O vacancy with added F near the interface of monoclinic HfO2(001) on amorphous SiO2, at a depth of 0.5 Å in monoclinic HfO2 from interface 2
functional: r2SCAN
remark: one site in one model; includes a wider rearrangement of the stack; the same calculation in HSE06 missed its lab check
CTL (+1/-1) relative to the m-HfO2 VBM: 3.12 eV
CTL (-1/-2) relative to the m-HfO2 VBM: 4.51 eV